Ag1 Cs1 Si1 Te3 (Cmcm) by G0W0@r2SCAN (with r2SCAN's spin-orbit coupling added) -> calculated G0W0+SOC direct band gap 2.17 eV, smallest vertical gap minus band gap by single-shot GW including spin-orbit effects 0.09 eV
SrOsAl4 (Pmma), elements: metals by r2SCAN meta-GGA -> lowest antisite pair formation energy 2.05 eV